LDA run on cubic Ti₃SiC₄ (space group P4̄3m, cubic) finished: formation energy per atom = -0.03 eV/atom
PBE+D3 run on In2PAs (space group Cm) finished: formation energy per atom = -0.23 eV/atom
PBE run on hexagonal CsCuI₃ (space group P6₃/mmc, hexagonal) finished: formation energy per atom = -0.81 eV/atom
PBEsol run on ScPb3B3 (space group R3m) finished: formation energy per atom = 0.68 eV/atom